Calculated properties

| Formula | Space group | Functional | Remark | Result |
|---|---|---|---|---|
| Li4TiSnO6 | C2/m, No. 12 | r2SCAN+D3(BJ)-ATM | - | hole conductivity effective mass (directional harmonic mean) 1.390 m_e; ω_max(Γ) of the simulation cell 699.7 cm^-1 |
| ZnAl2SnN4 | I-4, No. 82 | r2SCAN+D3(BJ) | - | hole conductivity effective mass (directional harmonic mean) 0.599 m_e |
| K3SbS2Se2 | Fmm2, No. 42 | DFT (PBEsol) | - | hole conductivity effective mass (directional harmonic mean) 1.228 m_e; ω_max(Γ) of the simulation cell 357.8 cm^-1; Hill-averaged shear modulus G_H 5.15 GPa; modulus of elasticity (Hill average) 13.89 GPa; ν (Hill average) 0.347; aggregate compressional wave velocity V_P 2.649 km s⁻¹ |
| YCoH6 | R-3m, No. 166 | rVV10 | - | hole conductivity effective mass (directional harmonic mean) 0.403 m_e; Hill-averaged shear modulus G_H 50.90 GPa; modulus of elasticity (Hill average) 126.7 GPa; single-crystal elastic constant C11 173.6 GPa; single-crystal elastic constant C12 47.90 GPa |
| Sb4S5 | P2_1, No. 4 | rVV10 | - | hole conductivity effective mass (directional harmonic mean) 1.042 m_e; Hill-averaged shear modulus G_H 5.55 GPa; modulus of elasticity (Hill average) 14.81 GPa; ν (Hill average) 0.335 |
| ScCd3AlO6 | R3m, No. 160 | DFT-LDA | - | hole conductivity effective mass (directional harmonic mean) 3.567 m_e |
| SrPbTi2SnO8 | Cm, No. 8 | r2SCAN meta-GGA | - | hole conductivity effective mass (directional harmonic mean) 0.984 m_e |
| Fr2Ag5AuS4 | C2/m, No. 12 | r2SCAN meta-GGA | - | hole conductivity effective mass (directional harmonic mean) 0.631 m_e; Hill-averaged shear modulus G_H 6.77 GPa; modulus of elasticity (Hill average) 17.17 GPa; ω_max(Γ) of the simulation cell 349.9 cm^-1; ν (Hill average) 0.268; aggregate compressional wave velocity V_P 1.946 km s⁻¹ |
| Sr2AuN | R-3m, No. 166 | r2SCAN meta-GGA | doubtful | hole conductivity effective mass (directional harmonic mean) 1.663 m_e |
| PbNb2O6 | C2/m | SOGGA | - | hole conductivity effective mass (directional harmonic mean) 0.708 m_e |
| CsLiSnF6 | P312 | MVS | doubtful | hole conductivity effective mass (directional harmonic mean) 3.242 m_e |
| K2NaRhF6 | Fm-3m, No. 225 | r2SCAN+rVV10 | doubtful | hole conductivity effective mass (directional harmonic mean) 5.967 m_e |
| InAlBP3 | Cm, No. 8 | DFT-LDA | - | hole conductivity effective mass (directional harmonic mean) 0.264 m_e |
| Hf2NbIrO8 | Cmm2, No. 35 | r2SCAN meta-GGA | - | hole conductivity effective mass (directional harmonic mean) 1.678 m_e |
| Sr2Hf3O8 | C2/m, No. 12 | v2-sregTM | - | hole conductivity effective mass (directional harmonic mean) 2.453 m_e |
| Mg2Cd3S4Se | R3m, No. 160 | mBJ | - | hole conductivity effective mass (directional harmonic mean) 0.630 m_e |
| In3GaGe4O14 | R-3m, No. 166 | r2SCAN meta-GGA | - | hole conductivity effective mass (directional harmonic mean) 2.309 m_e; ω_max(Γ) of the simulation cell 840.5 cm^-1 |
| La2Ba2S3OCl2 | Pm, No. 6 | r2SCAN meta-GGA | doubtful | hole conductivity effective mass (directional harmonic mean) 5.305 m_e |
| Li3LuSc2Te6 | P-31m | r2SCAN meta-GGA | - | hole conductivity effective mass (directional harmonic mean) 0.301 m_e; ω_max(Γ) of the simulation cell 293.8 cm^-1; E_mix (ref. LiLuTe2 and LiScTe2, both P-3m1) 2.636 meV atom⁻¹ |
| MgCd2Be2Te5 | I-4m2, No. 119 | r2SCAN+SOC | - | hole conductivity effective mass (directional harmonic mean) 0.291 m_e |
| Na2HfZr3N6 | Cm | DFT (PBEsol) | doubtful | hole conductivity effective mass (directional harmonic mean) 0.475 m_e |
| Sr4BaTe5 | I4/mmm, No. 139 | DFT (PBEsol) | - | hole conductivity effective mass (directional harmonic mean) 0.335 m_e; Hill-averaged shear modulus G_H 20.72 GPa; modulus of elasticity (Hill average) 51.86 GPa; single-crystal elastic constant C11 60.91 GPa; single-crystal elastic constant C12 33.33 GPa |
| NaICl2 | P6_3/mmc, No. 194 | PBEsol+D3(BJ) | - | hole conductivity effective mass (directional harmonic mean) 1.015 m_e; single-crystal elastic constant C11 21.40 GPa; single-crystal elastic constant C12 11.30 GPa; single-crystal elastic constant C13 18.40 GPa; single-crystal elastic constant C33 71.32 GPa |
| KIn4I5 | I4/m, No. 87 | DFT (PBEsol) | - | hole conductivity effective mass (directional harmonic mean) 0.414 m_e; Hill-averaged shear modulus G_H 6.64 GPa; modulus of elasticity (Hill average) 17.61 GPa; single-crystal elastic constant C11 36.82 GPa; single-crystal elastic constant C12 9.95 GPa |